orthorhombic C8H4N2 in Pmn21 / r2SCAN+rVV10 / heat of formation 0.18 eV atom⁻¹
monoclinic K3Ba2NpO6 in C2/m / r2SCAN / energy above the ground-state hull 0.0 meV/atom / crystal binding energy relative to isolated atoms 4.93 eV atom⁻¹ / ρ 5.22 g/cm³ / energy of formation including the spin-orbit interaction -2.611 eV atom⁻¹
monoclinic W3Al8 in C2/m / r2SCAN / imaginary dielectric function ε2 (interband only) at 0.5 eV 7.0 / imaginary dielectric function ε2 (interband only) at 0.75 eV 7.4 / imaginary dielectric function ε2 (interband only) at 1 eV 9.5 / imaginary dielectric function ε2 (interband only) at 1.25 eV 16 / imaginary dielectric function ε2 (interband only) at 1.5 eV 14 / imaginary dielectric function ε2 (interband only) at 2 eV 17
Li5RhO5 in C2/m / r2SCAN / net spin moment 0.00 μB/atom